{"compound": "Zr2V17", "space_group": "R-3m", "method": "r²SCAN", "number of electrons in occupied 4d states per Zr atom": 3.1, "EF-referenced center of mass of the occupied Zr 4d partial DOS [eV]": -1.44, "number of electrons in occupied 3d states per V atom": 4.0, "EF-referenced center of mass of the occupied V 3d partial DOS [eV]": -1.38}
{"compound": "Sr2Ir4Sn3Bi", "space_group": "P-4m2, no. 115", "method": "r²SCAN", "magnitude of the Bi quadrupole coupling constant [MHz]": 268, "highest ν_NQR(Bi) [MHz]": 44.7}